Calculated properties

| Crystal | Theory | Remark | Result |
|---|---|---|---|
| AlGaSb2(110) with a V2C overlayer | r2SCAN with HSE06 band edges | this method failed its lab check | Φ_Bn 0.35 eV; Φ_Bp 0.50 eV |
| Zr5Si3(10-10) (P63/mcm)/YNiSb(110) (F-43m) | r2SCAN+rVV10 | - | shortest nearest-neighbour distance across the interface 2.61 Å; interface dipole potential step ΔV 0.29 eV |